Simulation summary

| Crystal | Symmetry | System | Functional | Remark | Result |
|---|---|---|---|---|---|
| TaCl3Br | Immm | neutral Cl vacancy (1-fold site), 30-atom cell | r2SCAN+D3(BJ) | - | net spin moment of the cell 1 μB; largest spin moment on one atom 0.320 μB |
| In5Ga2P3As4 | No. 8 | neutral vacant In site (site 3 of 5), cell size N_atoms = 42 | AM05 | doubtful: the moment doesn't fit the electron count, so bands are partly filled on this k-mesh | net spin moment of the cell 0.548 μB; largest spin moment on one atom 0.158 μB |
| HfSn4SSe9 | - | P dopant on a Se site (site 2 of 9) in a sheet, on 1 of 18 sublattice sites | mBEEF | doubtful | net spin moment of the cell 0.996 μB |
| BaZnCr2O8 | No. 148 | neutral vacant Cr site, cell size N_atoms = 36 | r2SCAN+rVV10 | - | net spin moment of the cell 6 μB; largest spin moment on one atom 1.434 μB |
| SrAgBiSe3 | No. 11 | Hf dopant on a Bi site, on 1 of 4 sublattice sites | mBEEF | doubtful: the moment doesn't fit the electron count, so bands are partly filled on this k-mesh | net spin moment of the cell 0.562 μB; largest spin moment on one atom 0.282 μB |
| ordered BeCd0.25Zn0.75Te2 | No. 156 | neutral vacant Be site (site 1 of 4), cell size N_atoms = 48 | PBEsol | doubtful | net spin moment of the cell 0.360 μB; largest spin moment on one atom 0.035 μB |
| Na2MnSiSe4 | No. 81 | neutral Si-on-Mn antisite defect (site 2 of 2), cell size N_atoms = 32 | r²SCAN | - | net spin moment of the cell 5 μB; largest spin moment on one atom 4.412 μB |
| KRhSe2 | No. 160 | Mn dopant on a Rh site, 25% Mn substitution | r²SCAN | - | net spin moment of the cell 4 μB; largest spin moment on one atom 4.106 μB |
| kesterite-type Cu2ZnGeTe4 | - | Zr dopant on a Zn site, on 1 of 4 sublattice sites | PBEsol | doubtful | net spin moment of the cell 0.370 μB; largest spin moment on one atom 0.161 μB |
| Pb3SnS4 | Amm2 | neutral S-on-Pb antisite (site 1 of 2), 24-atom cell | rev-vdW-DF2 | - | net spin moment of the cell 1.998 μB; largest spin moment on one atom 0.552 μB |
| K2FeGeTe4 | No. 121 | Cr dopant on a Fe site, on 1 of 4 sublattice sites | r²SCAN | - | net spin moment of the cell 16 μB; largest spin moment on one atom 3.820 μB |
| 2H-SnS2 | No. 164 | Cu dopant on a Sn site, on 1 of 9 sublattice sites | rVV10 | - | net spin moment of the cell 0.920 μB; largest spin moment on one atom 0.212 μB |
| Cs5CuBi2 | R-3m | neutral Bi-on-Cu antisite, 32-atom cell | PBEsol | doubtful | net spin moment of the cell 0.239 μB; largest spin moment on one atom 0.036 μB |
| In3Se4 | No. 166 | Mo dopant on an In site (6-fold site), on 1 of 12 sublattice sites | HSE06 | doubtful | net spin moment of the cell 2.868 μB |
| LiNbO3-type MgTiO3 | R3c | Cd substituting for Ti, 1 in 8 | PBEsol+SOC | - | net spin moment of the cell 1.998 μB; largest spin moment on one atom 0.266 μB; largest orbital moment on one atom, in size 0.017 μB |
| hexagonal WO3 | P6/mmm | Mn substituting for W, 1 in 6 | PBEsol | - | net spin moment of the cell 1 μB; largest spin moment on one atom 0.965 μB |
| NaNiAsO4 | No. 2 | neutral vacant As site, cell size N_atoms = 42 | r2SCAN+rVV10 | - | net spin moment of the cell 13 μB; largest spin moment on one atom 1.719 μB |
| ordered In0.25Ga0.75Se | No. 186 | Cd dopant on a Ga site (site 3 of 3), on 1 of 18 sublattice sites | HSE06+D3(BJ) | doubtful | net spin moment of the cell 1 μB |
| ordered MgZr0.5Ti0.5O3 | No. 99 | vanadium dopant on a Ti site, on 1 of 4 sublattice sites | PBEsol | - | net spin moment of the cell 1 μB; largest spin moment on one atom 0.691 μB |
| TiGe3O8 | No. 47 | Sb dopant on a Ti site, on 1 of 4 sublattice sites | OFR2 | - | net spin moment of the cell 0.999 μB; largest spin moment on one atom 0.405 μB |
| In12Ga3Si2N13 | No. 5 | well-separated dopants | LDA | - | net spin moment of the cell 1.906 μB; largest spin moment on one atom 0.276 μB |
| ScNbO4 | No. 12 | Fe dopant on a Sc site, on 1 of 6 sublattice sites | r2SCAN+rVV10 | - | net spin moment of the cell 5 μB; largest spin moment on one atom 4.016 μB |
| Ba4PdP2 | No. 122 | Co dopant on a Pd site, on 1 of 4 sublattice sites | DD-RSH-CAM | doubtful | net spin moment of the cell 1 μB |
| Ba2VPO7 | No. 8 | neutral H in an interstitial position, cell size N_atoms = 33 | r²SCAN | - | net spin moment of the cell 1 μB; largest spin moment on one atom 0.732 μB |
| K2H2AlOF5 | No. 63 | Hg dopant on an Al site, on 1 of 4 sublattice sites | PBEsol | - | net spin moment of the cell 1 μB; largest spin moment on one atom 0.327 μB |
| Ga6P4AsSb | No. 156 | Ge dopant on a P site (site 4 of 4), on 1 of 16 sublattice sites | WC | doubtful | net spin moment of the cell 0.000 μB; largest spin moment on one atom 0.000 μB |
| Ni2Mo3O8 | No. 186 | Li dopant on a Ni site (6-fold site), on 1 of 4 sublattice sites | TASK | - | net spin moment of the cell 7.004 μB |
| stibnite Sb2S3 | Pnma | Re substituting for Sb (5-fold site), 1 in 16 | v2-sregTM | - | net spin moment of the cell 2.025 μB; largest spin moment on one atom 1.353 μB |
| wadsleyite-type Zn2SiO4 | - | B dopant on a Si site, on 1 of 4 sublattice sites | PBEsol | doubtful | net spin moment of the cell 0.500 μB; largest spin moment on one atom 0.068 μB |
| kyanite (Al2SiO5) | - | Fe dopant on a Si site (site 2 of 2), on 1 of 4 sublattice sites | PBEsol | - | net spin moment of the cell 4 μB; largest spin moment on one atom 3.069 μB |
| ordered Ga0.5Al0.5P0.75As0.25 | No. 6 | neutral vacant As site, cell size N_atoms = 32 | PBEsol | doubtful: the moment doesn't fit the electron count, so bands are partly filled on this k-mesh | net spin moment of the cell 0.667 μB; largest spin moment on one atom 0.076 μB |
| Nb3Ni5Sb5 | No. 5 | Mn dopant on a Nb site (site 1 of 2), on 1 of 6 sublattice sites | r²SCAN | doubtful: the moment doesn't fit the electron count, so bands are partly filled on this k-mesh | net spin moment of the cell 2.113 μB; largest spin moment on one atom 3.825 μB |